First-principles data

formula; space group; system; functional; remark; result
(100) PdAu6In2 surface; C2/m, #12; 8.9 Å thick; TM; doubtful; density of states within about 0.2 eV of the Fermi level 0.283 states/eV per atom
(100) NbSiSb surface; P4/nmm, #129; 5.4 Å thick; HSE; -; computed band gap 0.00 eV
HfZrCN; P3m1; (11-20) surface, 8.0 Å film; HSEsol; doubtful: it includes the strain energy of another functional's geometry; surface energy 3.18 J/m²
HfNi7Mn8; I4/mmm; close pair; r²SCAN; -; shortest distance between the two Hf atoms 2.857 Å
CrIr2; P-62m, #189; neutral antisite iridium on the chromium sublattice (site 2 of 2), chromium-rich, 27 atoms/cell; GGA-PBEsol; -; formation energy 0.91 eV
Sc4Ta2BC3; P1, #1; -; HSEsol; -; "density of states within about 0.4 eV of the Fermi level 0.304 states/eV per atom; energy of mixing from Sc2TaC2 and Sc2TaB2 in the C2/c structure -4.700 meV/atom"
NiAuSnSb; -; film, in (11-20) orientation,, ~10 Å thick, indexed on the ordered crystal's axes, outermost Sn replaced by Pb; GGA-PBEsol; -; work function 4.36 eV
Hf2GaC; R3m, #160; neutral antisite gallium on the carbon sublattice, 28-atom supercell, elemental reference states; PET-OMat-S (machine-learned potential); -; formation energy 4.28 eV
Ga6Al2N5P3; Pm; neutral Ga vacancy (site 4 of 6), 32-atom cell, from the pure elements; MS1; doubtful: it includes the strain energy of another functional's geometry; formation energy 2.92 eV
(110) Si2CGe surface; Fmm2, #42; 8.1 Å thick; HSE; -; ionization potential 4.72 eV
NiPo; P63/mmc; neutral Po interstitial, 32-atom cell; r²SCAN; -; density of states within about 0.4 eV of the Fermi level 0.642 states/eV per atom
SrCaCu4O4; I-4m2, #119; -; r²SCAN; -; mean electron effective mass 0.34 electron masses
(110) CoCr2Se4 surface; C2/m, #12; 3.4 Å thick; GGA-PBEsol; doubtful; surface energy 0.62 J/m²
InAl3As3Sb; P3m1, #156; -; HSE; -; "lattice constant a 4.168 Å; lattice constant c 13.73 Å"
Zr6VTe2; P-62m, #189; -; LDA; -; density of states within about 0.4 eV of the Fermi level 0.862 states/eV per atom
Ba2SrAg; Pnma; (100) surface, 12.7 Å film; r2SCAN+SOC; -; density of states within about 0.2 eV of the Fermi level 1.274 states/eV per atom
PtPdSi; Pnma, #62; neutral silicon vacancy, 24-atom supercell, elemental reference states; r2SCAN+SOC; doubtful: it includes the strain energy of another functional's geometry; formation energy 2.68 eV
SrScAg2; P4/mmm, #123; magnesium-on-silver substitution, 1 out of 16; r²SCAN; -; "lattice constant a 3.612 Å; lattice constant c 7.501 Å; mean distance from the doped site to its 5 nearest neighbours 3.049 Å; change in volume per atom 1.160 %"
Ba3ZrTi2O9; Amm2, #38; hydrogen-on-oxygen substitution (next to 1 Ti), 1 out of 18; r²SCAN; -; substitution energy 4.76 eV
Sc2Ir5B4; Fmmm; neutral Ir vacancy (site 2 of 3), 33-atom cell; HSEsol; -; density of states within about 0.4 eV of the Fermi level 0.268 states/eV per atom
MnCo2InN; P2/m, #10; tin-on-indium substitution, 1 out of 6; r²SCAN; not the ground state; "density of states within about 0.4 eV of the Fermi level 0.485 states/eV per atom; spin polarisation near the Fermi level -45.97 %; net spin moment of the cell 30.9 μB; largest spin moment on one atom 3.057 μB"
TaRhCu4; F-43m, #216; platinum-on-rhodium substitution, 1 out of 4; r2SCAN-L; doubtful: it includes the strain energy of another functional's geometry; substitution energy -0.29 eV
Sc6Pd2GaSn3; I4mm, #107; -; r2SCAN+D3(BJ); -; "density of states within about 0.4 eV of the Fermi level 0.712 states/eV per atom; energy of mixing from Sc3PdGa2 and Sc3PdSn2 in the P4/mmm structure 12.26 meV/atom"
InAlP2; Cm, #8; neutral indium vacancy (site 3 of 3), 36-atom supercell, elemental reference states; r2SCAN+D3(BJ); doubtful: it includes the strain energy of another functional's geometry; formation energy 3.80 eV